DFT results

## Nb4N3 (I4/mmm), H trapped at a vacancy of N, the lowest of the inequivalent N sites, H next to 6 Nb
r²SCAN results
nearest H–Nb separation: 2.11 Å
H offset from the closest perfect-lattice N position (a vacancy): 0.00 Å